Formula; Space group; Theory; Cell volume per atom [A^3/atom]
Be2HfNi2; I4/mmm, no. 139; DFT (r2SCAN); 11
As4Gd4Pd; R3m, no. 160; DFT (r2SCAN); 24
Na2PdTe2; Immm; r2SCAN+rVV10; 27
Ba2Ga2In4S11; P1, no. 1; r2SCAN+rVV10; 25
RbOH·H2O; Cmc21, no. 36; DFT (r2SCAN); 11
I4PdPt; R-3, no. 148; HSE06+D3; 31
HfCo6Ga6; Immm; DFT (r2SCAN); 13
LiSrIrIn4; P4/mmm; DFT (r2SCAN); 24
BaO6Ra2Te; Pc, no. 7; DFT (r2SCAN); 18
BBe2N4P; Pc, no. 7; DFT (r2SCAN); 7
Co4LiSc; F-43m, no. 216; DFT (r2SCAN); 13
La4O4SSe; P2/m, no. 10; DFT (PBE); 20